Calculations on As3 In4 N1 (space group P3m1) (pressurized to 4.5 GPa) with DFT (r2SCAN) (remark: without LO-TO splitting) yield a maximum zone-center phonon frequency (no LO-TO splitting) of 525 cm-1. Calculations on Y3Mg2In intermetallic (space group P4/mmm) with DFT (PBEsol) (remark: without LO-TO splitting) yield a maximum zone-center phonon frequency (no LO-TO splitting) of 228 cm-1. Calculations on lanthanum lutetium niobium oxide (LaLuNb2O8) (space group Cm) with DFT (PBEsol) (remark: without LO-TO splitting) yield a maximum zone-center phonon frequency (no LO-TO splitting) of 849 cm-1. Calculations on titanium tungsten chromium carbide (TiWCrC3) (space group P3m1) with DFT (PBEsol) (remark: without LO-TO splitting) yield a maximum zone-center phonon frequency (no LO-TO splitting) of 688 cm-1. Calculations on ZnLi3 intermetallic (space group Pm-3m) with DFT-LDA (remark: without LO-TO splitting) yield a maximum zone-center phonon frequency (no LO-TO splitting) of 426 cm-1. Calculations on LaInOSe2 (space group P4/nmm) with MACE-MPA-0 (machine-learned potential) (remark: without LO-TO splitting) yield a maximum zone-center phonon frequency (no LO-TO splitting) of 425 cm-1. Calculations on Al4 As3 In2 Sb3 (space group P3m1) with MACE-MPA-0 (machine-learned potential) (remark: without LO-TO splitting) yield a maximum zone-center phonon frequency (no LO-TO splitting) of 312 cm-1. With PET-OMAD-S (machine-learned potential), we obtain for Al1 Ge2 Zr6 (space group P-62m) (remark: without LO-TO splitting) a maximum zone-center phonon frequency (no LO-TO splitting) of 395 cm-1. Calculations on Cd1 Se2 Sn2 Te1 (space group P3m1) with PET-OMAD-S (machine-learned potential) (remark: without LO-TO splitting) yield a maximum zone-center phonon frequency (no LO-TO splitting) of 141 cm-1. With hybrid DFT (HSE06), we obtain for PtAu2 (space group C2/m) (remark: without LO-TO splitting) a maximum zone-center phonon frequency (no LO-TO splitting) of 160 cm-1. With rVV10, we obtain for Mo2PtS6 (space group C2/m) (remark: without LO-TO splitting) a maximum zone-center phonon frequency (no LO-TO splitting) of 420 cm-1. Calculations on B2 Ga5 In1 P8 (space group R3m) with DFT (PBEsol) (remark: without LO-TO splitting) yield a maximum zone-center phonon frequency (no LO-TO splitting) of 710 cm-1. Calculations on Ga7P4N3 (space group R3m) with DFT (PBEsol) (remark: without LO-TO splitting) yield a maximum zone-center phonon frequency (no LO-TO splitting) of 594 cm-1. Calculations on thallium gallium aluminum antimonide (TlGa3Al2Sb6) (space group P3m1) with DFT (PBEsol) (remark: without LO-TO splitting) yield a maximum zone-center phonon frequency (no LO-TO splitting) of 314 cm-1. Calculations on CoZn3 intermetallic (space group I4/mmm) with DFT (PBEsol) (remark: without LO-TO splitting) yield a maximum zone-center phonon frequency (no LO-TO splitting) of 230 cm-1. Calculations on KBeSb (space group P63/mmc) with DFT (PBEsol) (remark: without LO-TO splitting) yield a maximum zone-center phonon frequency (no LO-TO splitting) of 505 cm-1.